First-principles data

Crystal & Space group & Case & Method & Formation enthalpy [eV] \\
\hline
Ba2Ag4BiAs3 & P-4m2, #115 & neutral bismuth-on-arsenic antisite defect (5-fold site), 30-atom cell, from the pure elements & DFT (r2SCAN) & 0.6 \\